First-principles data

Crystal	Symmetry	Case	Method	Electronic density of states near the Fermi level (within about 0.4 eV) [states/eV per atom]
In2Ni6C	Fm-3m	neutral vacancy on the indium sublattice, 36-atom cell	HSE06	0.348